formula & case & method & remark & result \\
\hline
bare Ge(100), with buckled dimers (p(2×2)) & W atom (in C5O5W; bonded to 5 C, and to Ge of the surface) of reacted W(CO)6 (split into C5O5W (on Ge) and CO (on Ge)), coverage 0.78 per nm² & r2SCAN+rVV10 & other products may be lower & shortest bond length W-C 2.00 Å; longest bond length W-C 2.04 Å; bond length W-Ge (to the surface) 2.64 Å; height above the adsorbate-free surface's top heavy atom 2.2 Å \\
bare C54-TiSi2(001) & W atom (in C6O5W; bonded to 6 C) of reacted W(CO)6 (split into C6O5W (on Si and Ti) and O (on Si and Ti)), coverage 0.64 per nm² & r2SCAN+rVV10 & the thin slab distorts; the surface is metastable, as it has a lower form; other products may be lower & shortest bond length W-C 1.99 Å; longest bond length W-C 2.28 Å; height above the adsorbate-free surface's top heavy atom 2.9 Å \\